| compound | system | theory | remark | binding energy (positive if bound) relative to 2 separate atoms of interstitial H 4.0 Å into the amorphous SiO2 (Fermi level at the CBM of amorphous HfO2) [eV] |
|---|---|---|---|---|
| O-deficient site (V_O) with 2 H added, close to the a-HfO2/a-SiO2 interface | depth in a-HfO2 = 0.3 Å, relative to interface 1 | r2SCAN | one site in one model; not checked against measurements | 1.72 |